Computed values

## CaMg28Cr2VO32 in Fmm2
DFT-HSE06 results
formation energy per atom: -2.7 eV per atom

## Al2Pt2Th in P4/nmm, #129
DFT-r2SCAN results
formation energy per atom: -1.2 eV per atom

## Y8Si7CO28 in Cm, #8
r2SCAN0 results
formation energy per atom: -3.4 eV per atom

## Ga7BiAg16B8S32 in I-4, #82
DFT-HSE06 results
formation energy per atom: -0.4 eV per atom